Simulation summary

- ZrNbGa (No. 129): LDA DOS within ~0.4 eV of E$_F$ 0.830 states/eV per atom
- L12 Mn3Sb (Pm-3m), (111) surface, 6.5 Å film: r2SCAN+rVV10 DOS within ~0.2 eV of E$_F$ 0.786 states/eV per atom, DOS spin polarization near E$_F$ -60.74 %, highest spin moment of any atom 4.107 μB